Simulation summary

* LaB2O4Br (P-1, No. 2): r2SCAN shifted to the HSE06 gap onset of direct absorption at 1 per μm 5.53 eV, calculated onset above band gap 0.03 eV, onset of direct absorption at 10 per μm 6.63 eV, direct absorption at 589 nm 0.00 per μm, efficiency of an ideal solar cell 0.5 μm thick by direct absorption 0.0 %